amorphous Si3N4 film surface with NH2 and NH site densities of 4.3 and 4.3 nm⁻², respectively, reaction N-H* + SiH2(NEt2)2 → N-SiH2(NEt2)* + HNEt2 (SiH2(NEt2)2 = bis(diethylamino)silane), 2.33 nm² cell, gas at 10 Pa by transition-state theory on ωB97M-V//r²SCAN+rVV10 (remark: r2SCAN+rVV10 missed its lab check on sticking probabilities; its edge-sharing tetrahedra may be unusually reactive; one patch of a glass that a learned potential made; the slab has a lower form) => Arrhenius activation energy for reaction from the adsorbed state (250 °C) 1.46 eV, decadic logarithm of the rate coefficient in s⁻¹ for reaction out of the adsorbed state at 250 °C -2.6, log10(k_−1/s⁻¹) for the reverse step at 250 °C -3.7, base-10 logarithm of the reactive sticking coefficient, 250 °C -12.7
diamond-cubic germanium, interstitial H (H_i), at the measured lattice, charge +1 by r²SCAN => 2-atom average of the Ge net atomic charge (Bader) at 1.7 Å from the defect center 0.20 e, 6-atom average of the Ge net atomic charge (Bader) at 3.2 Å from the defect center 0.00 e, 7-atom average of the Ge net atomic charge (Bader) at 4.2 Å from the defect center 0.01 e
interstitial hydrogen in amorphous indium gallium oxide (In:Ga = 1:5), 180-atom sample no. 1, Fermi level at the conduction band minimum, against ½H2 by DD-PBE0 (remark: a learned potential made the glass; not checked against measurements) => minimum formation energy among the sites for charge +1 0.02 eV, energy of formation at the most favourable site (charge -1, only the hydride included at -1) 0.01 eV
Ru(0001), with a quarter layer of O in hcp hollows (2×2), Sn atom (in C6H18N3Sn; bonded to 3 N, and to 2 Ru of the surface) of reacted Sn(NMe2)4 (split into C6H18N3Sn (on Ru) and C2H6N (on Ru)), coverage 0.99 per nm² by r²SCAN+rVV10 (remark: other products may be lower) => minimum Sn–N bond length 2.06 Å, longest Sn–N bond length 2.24 Å, smallest r(Sn–Ru) to a substrate atom 2.70 Å, distance from Sn to the farthest surface Ru atom bonded to it 2.89 Å, height above the topmost non-hydrogen atom of the adsorbate-free surface 1.3 Å
SiH2Br* → SiHBr* + H* on the Si-terminated C54-TiSi2(111) surface by optB88-vdW//rev-vdW-DF2 (remark: not checked against measurements) => reaction energy relative to isolated adsorbed species, without coadsorbate interactions -0.17 eV
periclase (magnesium oxide), As-for-Mg substitution (AsMg) by r²SCAN with HSE06 band edges (remark: the host's gap may be too narrow) => (+/0) defect level above the top of the valence band 5.37 eV, (+/0) defect level below the bottom of the conduction band 1.16 eV
In-Zn-O in the amorphous phase (In:Zn at. ratio 1:1), Zn atom (bonded to 5 O; to 4 O without the defect; 2.73 Å from the defect) at interstitial H (charge -1; as a hydroxyl; nearest metals Zn at 2.4 Å, Zn at 2.6 Å, Zn at 2.7 Å, Zn at 2.7 Å and Zn at 2.9 Å) by LAK on r²SCAN geometries (remark: such values missed their lab check; a learned potential made the glass; it may ionize in a larger cell; metals trap two of the electrons, and in HSE06 such forms are almost never as stable as charge +1; includes a lasting rearrangement of the glass) => ⁶⁷Zn quadrupole coupling C_Q (eQV_zz/h) 17.3 MHz
baddeleyite-type hafnium oxide, F-for-O substitution next to a Si-for-Hf substitution (FO–SiHf), in its lowest form at each charge by HSE06 (remark: the supercell may bias an open shell's anisotropy; a charge isn't stable at this strain; not checked against measurements) => CTL (+1/0) referenced to the valence band edge, cell volume changed hydrostatically by +1.5% 4.660 eV, defect level E(+1/0) − Ev, (001) biaxial strain of -2% 5.158 eV, defect level E(+1/0) − Ev, (001) biaxial strain of +2% 4.480 eV, ε(+1/0) − E_VBM under [100] uniaxial stress at +1% strain 4.654 eV
reactant complex (RC) for the insertion reaction TaI5 + SiCl2 → Ta(SiCl2I)I4 in the gas phase, singlet by PBE0-D3(BJ)//ωB97X-D3(BJ) (remark: not checked against measurements) => relative enthalpy at 298 K (vs. separated reactants) -66.0 kJ mol⁻¹
InF3 (01-12) surface, ligand transfer F* + SiHCl(CH3)2 → Cl* + SiHF(CH3)2, which hands Cl to a top In atom (originally bonded to 6 F), 1.17 nm² cell by RPBE//r²SCAN+rVV10 (remark: r2SCAN+rVV10 missed its lab check on barriers) => E(TS) − E(adsorbed state) 0.29 eV, energy of the TS referenced to the separated reactants 0.57 eV, transition-state energy relative to the adsorbed products 0.90 eV, effective barrier including desorption, defined as the largest rise from any state to a later state 0.57 eV
*Mo(OH)Cl4 → *MoOCl4 + *H over Mo(321) by r²SCAN+rVV10//rev-vdW-DF2 (remark: the same calculation in rev-vdW-DF2 missed its lab check) => Ea from the adsorbed reactant 0.92 eV
indium gallium zinc oxide (ZnInGaO4) (R3m, no. 160), Be-for-Zn substitution (BeZn), ordered model, neutral by HSE06 => d(Be–O) to the closest O atom 1.73 Å, k_stretch(Be–O) for the nearest O 1.2 eV/Å², distance from Be to each of its 2nd to 4th closest O neighbours 1.75 Å, Be–O stretching force constant for the 2nd to 4th nearest O atoms 0.5 eV/Å², Be–O distance (5th nearest O atom) 2.75 Å, Be–O stretching force constant for the 5th nearest O atom -0.9 eV/Å²
nickel monoaluminide (NiAl) (Pm-3m, no. 221), slip by [001] on (110), under 3% compressive strain along the plane's normal, counting the work against that constant stress by r²SCAN (remark: not checked against measurements) => unstable stacking fault energy γ_usf with in-plane relaxation also allowed 964 mJ/m², fraction of the full slip at which the generalized stacking fault energy peaks, also relaxed laterally 0.72
C on Si's site near the interface of SiO2 on the polar faces of 4H-SiC, 0.8 Å into the 4H-SiC from interface 1, the Si face, (0001), of 4H-SiC against SiO2, at a site bonded to 3 C + 1 O by HISS (remark: one site in one model; not converged with the cell's size; the same calculation in HSE06 missed its lab check) => effective correlation energy U_eff at charge state -1 0.07 eV
ScNi (Pm-3m, no. 221), r2SCAN structure by HSE06 + Boltzmann transport with a constant mean free path (remark: the same calculation in r2SCAN missed its lab check) => ordinary low-field Hall coefficient RH at 295 K (negative for electrons) -0.401 ×10⁻¹⁰ m³/C
polar Pca2₁ phase of HfO2 with 18.8 cat.% La and compensating vacancies on 4.69% of O sites, stress-free, one quasi-random Hf26La6O61 cell by r²SCAN+rVV10 (remark: the polar phase is strongly distorted) => mean La charge state from Bader partitioning, positive for electron loss 2.15 e, mean Hf charge state from Bader partitioning, positive for electron loss 2.71 e, mean O charge state from Bader partitioning, positive for electron loss -1.37 e
clean (110) surface of RuAl, C atom (bonded to H, C and S, and to Ru of the surface; one of 2 alike) of intact adsorbed thiophene, coverage 1.00 per nm² by r²SCAN on r²SCAN+rVV10 geometries (remark: at best metastable, as a reacted form is lower) => Bader atomic charge q(C) in the electronic ground state -0.33 e, net Bader charge of the core-ionized carbon atom, core-hole charge included -1.06 e, adsorbate Bader electron gain in the core-hole state (overstates charge transfer) 0.90, range of initial-state C 1s core-level shifts among like atoms (max − min) 0.11 eV
iridium (Ir) (Fm-3m, no. 225), Ti-Ti pair (Ti on Ir's site), 108-site supercell, 4.73 Å apart, on lattice sites 4.72 Å apart, sharing 2 host neighbours by r²SCAN (remark: this method missed its lab check on indium's pairs in Cu and Ag; the interaction reaches far, so further shells and periodic images may matter) => E_bind (> 0 attractive, < 0 repulsive) -0.115 eV
ilmenite modification of NdGaO3, stress-free, space group R-3 by r²SCAN+rVV10 (remark: not checked against measurements; the ilmenite-type cell's phonons weren't tested) => smallest lattice constant 5.429 Å, median of the lattice constants a, b and c 5.429 Å, longest lattice parameter 14.902 Å, cell volume per formula unit 63.41 Å^3, max. displacement from ideal site 0.15 Å
gas-phase reaction LaCp2(NH2) → LaCp2 + NH2 by a collision-limit estimate on ωB97M-V//PBE0-D3(BJ) (remark: not checked against measurements) => upper limit of log10 k∞ (k∞ in s⁻¹) at 200 °C -28.1, upper limit of log10 k∞ (k∞ in s⁻¹) at 300 °C -20.4, upper limit of log10 k∞ (k∞ in s⁻¹) at 400 °C -14.9
a shorted capacitor of tetragonal (P4mm) KNbO3 (001) between TiC(001) electrodes, 17 cation planes thick, ending in NbO2, rock-salt TiC strained to fit the film, abrupt single-domain model by PBEsol on r²SCAN+rVV10 geometries (remark: the same calculation in r2SCAN+rVV10 missed its lab check; the electrode is strained by up to 8.1%; sensitive to the k-mesh; carriers spilled into the film in r2SCAN+rVV10, so barriers and fields reflect a pinned band edge, not the interface; includes any change in the interface's bonding) => n-type SBH difference between polarization states (away from minus toward the electrode) 0.30 eV
amorphous Ta2O5 with 4.7 OH per nm², reaction O-H* + AlEt3 → O-AlEt2* + C2H6 (first ligand exchange), 1.27 nm² cell by r²SCAN+rVV10 (remark: not checked against measurements; one patch of a glass that a learned potential made) => reactant adsorption energy (negative if bound) -2.00 eV, reaction energy from separated reactants to separated products -3.37 eV, reaction energy ΔE, separated reactants → separated products, at the most favorable site found -3.60 eV, reaction energy from separated reactants to adsorbed products, before desorption -2.77 eV
aqueous conversion of [Ge(C2H3O2)(OH)3(H2O)] (trigonal bipyramidal, singlet, ligand bound by 1 carboxyl O) to [Ge(C2H3O2)(OH)3] (tetrahedral, singlet, ligand bound by 1 carboxyl O), balanced by liquid water; ligand, in any protonation state: acetate by r²SCAN-D4/SMD//B3LYP-D4 with no outer waters (remark: not checked against measurements) => change in standard Gibbs free energy at 25 °C -11.4 kJ mol⁻¹
gas-phase protolysis WH2Cp2 + HI → WH2CpI + CpH by PBE0-D3(BJ)//ωB97X-D3(BJ) (remark: the same calculation in ωB97M-V missed its lab check on transition metals' reaction enthalpies) => 298 K reaction enthalpy 130.4 kJ mol⁻¹